Calculated properties

compound; symmetry; case; theory; result
HNaO7P2Zn; P-1, no. 2; -; r2SCAN; "electron Fröhlich coupling constant 2.62; e⁻ polaron binding energy 188 meV; polaron effective mass m*p (electron) 0.82 m₀; αh 9.85; effective longitudinal optical phonon frequency 69 meV"
Ca5Se6Sn; C2/m, no. 12; -; r²SCAN+rVV10; "axial strain εa (%) at a volume strain of 1% 0.33; relative change in lattice constant b (%) for a volume expansion of 1% 0.34; Δc/c0 in percent at a ΔV/V0 of 1% 0.33"
CaFe2O24P6Ti2; R3, no. 146; -; r²SCAN+U; "298 K rms displacement ⟨u_c²⟩^(1/2) of calcium atoms 0.072 Å; rms displacement of Ca perpendicular to c at 298 K 0.154 Å; 298 K rms displacement ⟨u_c²⟩^(1/2) of iron atoms 0.067 Å; rms displacement of Fe perpendicular to c at 298 K 0.073 Å; 298 K rms displacement ⟨u_c²⟩^(1/2) of titanium atoms 0.068 Å; rms displacement of Ti perpendicular to c at 298 K 0.072 Å"
cotunnite-type H2Sr; Pnma, no. 62; at 300 K; r2SCAN; "phonon frequency at 50% of cumulative κ_lat (grain size 100 nm) 95 1/cm; phonon frequency at 90% of cumulative κ_lat (grain size 100 nm) 140 1/cm"